{"formula": "a-InGaZnO₄ cooled at a rate of 3 × 10¹² K/s", "case": "O atom (neighbours Ga at 1.83 Å (which has 3 O), Zn at 1.92 Å (4 O), In at 2.08 Å (5 O); 2.78 Å from the defect) at an O vacancy (charge +1; the missing O was bonded to 2 Ga and 1 Zn; nearest metals Ga at 1.6 Å, Zn at 1.7 Å, Ga at 2.1 Å, Zn at 3.6 Å and Zn at 3.6 Å)", "xc": "LAK on r2SCAN geometries", "remark": "not checked against measurements; a learned potential made the glass; this form is never the stable one in HSE06", "isotropic component of the ¹⁷O hyperfine tensor [MHz]": -34.9, "principal value of A(¹⁷O) with the smallest magnitude [MHz]": -25.3, "intermediate-magnitude ¹⁷O A-tensor principal component [MHz]": -25.7, "largest-magnitude principal value of the ¹⁷O hyperfine tensor [MHz]": -53.6}